Simulation summary

crystal	case	method	remark	stable charge state for EF from EV to EC in In0.5Ga0.5As [e]
an O vacancy with added H near the interface of Al2O3 on In0.5Ga0.5As(110)	0.3 Å into the amorphous Al2O3 from interface 1, the upper (110) face of In0.5Ga0.5As against Al2O3	DFT-r2SCAN	one site in one model; shallow levels aren't counted; the passivant doesn't stay bonded at the defect; includes a wider rearrangement of the stack; its depth differs with its charge	1